First-principles data

At the HSE06 on r2SCAN geometries level, heavily oxygen-doped AlAs (F-43m, 1.4×10²¹ dopant atoms/cm³ on 6.25% of the arsenic sites) (periodic dopant array, charge state q = 0, cell fixed to the undoped r2SCAN lattice, local symmetry 3m, no SOC) (remark: not checked against measurements) shows a calculated undoped host band gap of 2.085 eV. According to DFT-r2SCAN, an O atom (bonded to 4 In; 3.25 Å from the defect) at an O vacancy (charge 0; the missing O was bonded to 4 In; nearest metals In at 1.9 Å, In at 1.9 Å, In at 2.3 Å, In at 2.4 Å and In at 3.8 Å) in a-In-Zn-O (cation ratio In:Zn = 5:1) (remark: such values missed their lab check; a learned potential made the glass; it may ionize in a larger cell) has an electric quadrupole coupling constant C_Q of the O-17 nucleus of 2.45 MHz and an asymmetry η_Q of the quadrupole coupling tensor of 0.40. At the rev-vdW-DF2 level, an ordered monolayer of the thiol C12H10S (R-SH → RS* + ½ H2, R = biphenyl-4-yl) on bare (111)-oriented nickel surface (surface density 3.85 molecules per nm², 2 in each cell) (remark: this kind of calculation missed its lab check; such tilts were far too large) shows an average tilt of the tails away from the perpendicular to the surface of 37 degrees. At the r2SCAN+rVV10 level, a shorted capacitor of polar (Pca21) Hf0.5Zr0.5O2 (001) on Ti-ended TiN(111) and under Ir(111) (8 cation planes thick, ordered alloy, rock-salt TiN and fcc Ir strained to fit the film, abrupt single-domain model, polarization counted from cubic fluorite, polarized toward the top interface, at the interface that the polarization points away from) (remark: not checked against measurements; the top electrode is strained by up to 6.9%) shows a number of contacts per unit area between film Hf and electrode Ti atoms of 13.9 per nm², a minimum distance between Hf in the film and Ti in the electrode of 2.99 Å and an average Hf(film)–Ti(electrode) contact distance of 3.49 Å. At the rev-vdW-DF2 level, the reaction CHCH(CH)O* → CHCHO* + CH* on Rh(100) (remark: this method missed its lab check) shows an activation energy (E_a) relative to the adsorbed reactant state of 0.47 eV. At the r2SCAN ΔSCF on r2SCAN+rVV10 geometries level, a Ti atom (bonded to 4 O, and to O of the surface) of intact adsorbed Ti(OiPr)4 on MgO(100) (clean surface) (surface coverage 0.57 nm⁻²) (remark: not checked against measurements; less sure for a transition metal in a compound) shows an initial-state part of the Ti 2p3/2 shift (relative to Ti bonded to 4 O in gaseous Ti(OiPr)4) of 0.71 eV. According to rev-vdW-DF2, an ordered monolayer of the aminosilane C8H21NSi (O-H* + R-SiMe2(NMe2) → O-SiMe2R* + HNMe2, R = butyl) on hydroxylated monoclinic ZrO₂ (1̄11) with a bridging OH coverage of 4.5 per nm² (surface density 2.25 molecules per nm², 1 in each cell) (remark: not checked against measurements; includes a rearrangement of the surface) has a reaction energy per molecule relative to the uncoated surface and gas-phase molecules (negative = favorable) of -1.12 eV and a SAM formation energy per area vs the unfunctionalized surface and gas-phase precursor (favorable when negative) of -2.5 eV/nm². According to DD-PBE0 on HSE06 geometries, Zn on Al's site next to Zn on Al's site in wurtzite AlN (P63mc) (charge 0, spin 1, about Cs symmetry, nucleus: Zn with 4 N at 1.94 to 2.30 Å, part of the defect, 1.98 Å from the atom with the most spin) (remark: sensitive to the k-mesh; the isotropic part lacks core polarization) has a ⁶⁷Zn isotropic hyperfine interaction A_iso of -28.7 MHz and an axial hyperfine parameter b(⁶⁷Zn) (where A∥ = a + 2b) of 3.90 MHz.